{"compound": "Sc12Co6In", "space_group": "Im-3", "method": "r2SCAN", "mean spins by Hirshfeld partitioning (Co) [μB]": 0.70}
{"compound": "ordered Ga0.5Al0.5N", "space_group": "Pmc2_1", "system": "Al interstitial", "method": "r2SCAN with HSE06 band edges", "number of unpaired spins in charge state -1": 0.00}
{"compound": "FeNi2RhN", "space_group": "P4/mmm", "method": "r2SCAN + SOC", "Rh orbital moment for magnetization along the a axis [μB]": 0.096}
{"compound": "Ti3MoIr2", "space_group": "P4/mmm", "method": "r2SCAN", "electric field gradient Vzz at Ir [×10²¹ V/m²]": -19.5, "quadrupole asymmetry parameter for iridium": 0.00}